Simulation summary

Mg5CdO6 [C2/m], (100) surface, 13.9 Å film | DFT (PBE) | E_surf 2.2 J m⁻²
CdZn2S3 [I-4m2], (100) surface, 5.9 Å film | MACE-MPA-0 (machine-learned potential) | E_surf 0.4 J m⁻²
AuCuSn8 [C222], (100) surface, 13.3 Å film | DFT (PBE) | E_surf 0.5 J m⁻²
(010) monoclinic ordered Ga0.75Al0.25As surface [Cm], 10.2 Å film | PET-OMat-S (machine-learned potential) | E_surf 0.5 J m⁻²
(110) cubic PbInPtNa surface [F-43m], 7.3 Å film | PET-OMAD-S (machine-learned potential) | E_surf 0.3 J m⁻²
MgBC [P-6m2], (11-20) surface, 4.3 Å film | DFT (PBEsol) | E_surf 1.8 J m⁻²
(110) tetragonal TlCsClI surface [P4mm], 3.4 Å film | WC (remark: doubtful: it includes the strain energy of another functional's geometry) | E_surf 0.1 J m⁻²
(010) monoclinic Sn3Ge3SeS2Te3 surface [Cm], 12.4 Å film | revPBE (remark: doubtful: it includes the strain energy of another functional's geometry) | E_surf 0.2 J m⁻²
(001) monoclinic MoW2Si4Ge2 surface [C2], 6.7 Å film | DFT (PBEsol) (remark: doubtful: it includes the strain energy of another functional's geometry) | E_surf 1.9 J m⁻²
Ru2Al3 [I4/mmm], (001) surface, 14.3 Å film | PET-OMat-S (machine-learned potential) | E_surf 1.2 J m⁻²
CaCrO4 [I41/amd], (110) surface, 10.4 Å film | WC (remark: doubtful) | E_surf 0.5 J m⁻²
(110) cubic indium nitride surface, 3.5 Å film | DFT (PBEsol) | E_surf 1.2 J m⁻²